DFT results

Zn4AlGaO7 [P63/mmc], -3% biaxial strain in the (0001) plane by PBEsol -> mean electron mass 0.22 m_e
Rb3Nb2S11 [C2/c] by PBEsol (remark: doubtful: the k-points may have missed a band edge, or a crossing of bands) -> mean electron mass 4.12 m_e
WTeO6 [Cmmm], +0.8% biaxial strain in the (100) plane by PBEsol -> mean electron mass 0.38 m_e
C14H18Ag2Cl4N2 [C2/m] by HISS (remark: doubtful) -> mean electron mass 1.59 m_e
In2AsPS6 [Pmmm] by optPBE-vdW -> mean electron mass 0.63 m_e
BaYAlO4 [Imma] by r²SCAN -> mean electron mass 0.56 m_e
TeSe3O [P1], +3% biaxial strain in the (001) plane, other dimensions held by PBEsol -> mean electron mass 0.69 m_e
CI2OS [P21/c] by rMS-RPBEl (remark: doubtful) -> mean electron mass 0.78 m_e
Cs2NaCoC6N6 [Fm-3m], +1.2% biaxial strain in the (001) plane by PBEsol (remark: doubtful) -> mean electron mass 6.13 m_e
CsZnCoH6 [P312], at 3 GPa by PBEsol -> mean electron mass 0.80 m_e
BaMgAg2As2O8 [P-3], on the lattice of BaMgAg2V2O8 by r²SCAN -> mean electron mass 0.36 m_e
Al8P5As3 [Amm2], on the lattice of Al8P5Sb3 by HSE06 (remark: doubtful) -> mean electron mass 0.33 m_e
SeS [P1], +3% biaxial strain in the (001) plane by rev-vdW-DF2 (remark: doubtful: it relaxed to a cell whose proportions differ from the given one's by over 8%) -> mean electron mass 0.76 m_e
InSbS3 [P3m1], on the lattice of InSbSe3 by TASK -> mean electron mass 0.33 m_e
Bi2S2Te [Immm] by rev-vdW-DF2 (remark: doubtful) -> mean electron mass 0.15 m_e
AgH4WNSe4 [I-4] by rev-vdW-DF2 -> mean electron mass 2.32 m_e
Si2CN4 [Aea2], -1% uniaxial strain along [010] by WC -> mean electron mass 0.95 m_e
KAg2PCl6 [R3], +1% biaxial strain in the (0001) plane by WC -> mean electron mass 1.32 m_e
AuGaCl4 [I-4] by WC -> mean electron mass 0.45 m_e
CaBi2O6 [P-31m], -1% biaxial strain in the (10-10) plane by mBJ -> mean electron mass 0.56 m_e
1T-SnSe2 [P-3m1], +1.5% biaxial strain in the (10-10) plane, other dimensions held by LDA -> mean electron mass 0.37 m_e; vs experimental value: unstrained SnSe2 (trigonal, P-3m1): electron mass 2.9 m_e (density-of-states)
tetragonal SrHfO3 [I4/mcm], +0.75% uniaxial strain along [110] by GLLB-SC -> mean electron mass 0.68 m_e
InAlN2 [P3m1] by PBEsol -> mean electron mass 0.14 m_e
TlCdSbBr6 [P312] by PBEsol -> mean electron mass 1.03 m_e
NaCl3 [R-3m] by r²SCAN -> mean electron mass 0.69 m_e
C4O2Te4 [P21/c] by r2SCAN+D3(BJ) (remark: doubtful) -> mean electron mass 1.68 m_e
SiS2 [P6322] by BLYP -> mean electron mass 0.36 m_e
Ca4Bi2O [I4/mmm], +3.6% shear strain between [001] and [100] by vdW-DF-C09 -> mean electron mass 0.19 m_e
In2O2ClBr [Pmm2], on the lattice of Tl2O2ClBr by r2SCAN+D3(BJ) -> mean electron mass 0.32 m_e
LaInHgS3 [Cmcm], +0.5% uniaxial strain along [100] by PBEsol -> mean electron mass 0.48 m_e
CdPb4Se5 [I4/mmm], +2% biaxial strain in the (110) plane, other dimensions held by PBEsol (remark: doubtful: the gap is so narrow that the bands may be inverted) -> mean electron mass 0.21 m_e
bcc Ar [Im-3m] by HSE06+D3 -> mean electron mass 0.61 m_e; vs experimental value: Ar (solid, Fm-3m): electron mass 0.5 m_e (from Wannier series of Xe impurity, impurity exciton spectra)